1. monoclinic NbV₂O₆ (niobium vanadium oxide) (Pc, no. 7): r2SCAN+U largest atomic magnetic moment 1.41 Bohr magnetons, μ0M 0.36 T, E(lowest non-FM order) − E(FM) 4.8 meV per magnetic atom
2. rhombohedral Zr₂CoAl₃ intermetallic (R-3m, no. 166): r2SCAN largest atomic magnetic moment 1.52 Bohr magnetons, μ0M 0.00 T, magnitude of the spin polarisation of the Fermi-level density of states 0.00 %, E(lowest non-FM order) − E(FM) -43 meV per magnetic atom
3. orthorhombic Fe₂SiB₂ (Cmmm, no. 65): r2SCAN largest atomic magnetic moment 1.38 Bohr magnetons, μ0M 0.73 T, magnitude of the spin polarisation of the Fermi-level density of states 11 %, E(lowest non-FM order) − E(FM) 30 meV per magnetic atom
4. triclinic Lu₃TaV₇SiO₂₄ (P1, no. 1): HSE06 largest atomic magnetic moment 0.73 Bohr magnetons, μ0M 0.00 T, E(lowest non-FM order) − E(FM) -4 meV per magnetic atom
5. NaTcO3 (P21/m): r2SCAN largest atomic magnetic moment 0.31 Bohr magnetons, μ0M 0.00 T, magnitude of the spin polarisation of the Fermi-level density of states 0.00 %, E(lowest non-FM order) − E(FM) -166 meV per magnetic atom
6. orthorhombic CoIrGe (cobalt iridium germanide) (Pnma, no. 62): r2SCAN (remark: the magnetic order is undecided) largest atomic magnetic moment 1.60 Bohr magnetons, μ0M 0.45 T, magnitude of the spin polarisation of the Fermi-level density of states 42 %, E(lowest non-FM order) − E(FM) 3 meV per magnetic atom
7. V₆Ni₁₆Si₇ G-phase: r2SCAN largest atomic magnetic moment 1.80 Bohr magnetons, μ0M 0.12 T, magnitude of the spin polarisation of the Fermi-level density of states 5 %, E(lowest non-FM order) − E(FM) -31 meV per magnetic atom
8. triclinic RhTi₃V₄S₁₄ (rhodium titanium vanadium sulfide) (P1, no. 1): r2SCAN (remark: the magnetic order is undecided) largest atomic magnetic moment 1.79 Bohr magnetons, μ0M 0.20 T, E(lowest non-FM order) − E(FM) 3 meV per magnetic atom
9. rhombohedral Fe₃SnGe (iron tin germanide) (R-3m, no. 166): r2SCAN largest atomic magnetic moment 2.57 Bohr magnetons, μ0M 1.09 T, magnitude of the spin polarisation of the Fermi-level density of states 17 %, E(lowest non-FM order) − E(FM) 6 meV per magnetic atom
10. orthorhombic AlIrV₂O₈ (aluminum iridium vanadium oxide) (Cmm2, no. 35): r2SCAN+U largest atomic magnetic moment 0.86 Bohr magnetons, μ0M 0.00 T, magnitude of the spin polarisation of the Fermi-level density of states 0.00 %
11. tetragonal Ca₄SbAs (I4mm, no. 107): r2SCAN+rVV10 largest atomic magnetic moment 0.06 Bohr magnetons, μ0M 0.00 T, E(lowest non-FM order) − E(FM) 24 meV per magnetic atom
12. BiRuO5 (P1): r2SCAN+rVV10 largest atomic magnetic moment 0.43 Bohr magnetons, μ0M 0.00 T, E(lowest non-FM order) − E(FM) -4 meV per magnetic atom
13. CaCeTiN3 (C2/c): r2SCAN largest atomic magnetic moment 0.88 Bohr magnetons, μ0M 0.13 T, E(lowest non-FM order) − E(FM) 1 meV per magnetic atom
14. PaMnGe (Pnma): r2SCAN (remark: the magnetic order is undecided) largest atomic magnetic moment 3.24 Bohr magnetons, μ0M 0.41 T, magnitude of the spin polarisation of the Fermi-level density of states 94 %, E(lowest non-FM order) − E(FM) 3.7 meV per magnetic atom
15. hexagonal Cs₇LaIr₆O₂₁ (cesium lanthanum iridium oxide) (P6₃/mmc, no. 194): PBEsol largest atomic magnetic moment 0.69 Bohr magnetons, μ0M 0.00 T, E(lowest non-FM order) − E(FM) -62 meV per magnetic atom
16. Bi2Se3 (Pmmn): r2SCAN+rVV10 (remark: the magnetic order is undecided) largest atomic magnetic moment 0.26 Bohr magnetons, μ0M 0.01 T, magnitude of the spin polarisation of the Fermi-level density of states 40 %, E(lowest non-FM order) − E(FM) 0.0 meV per magnetic atom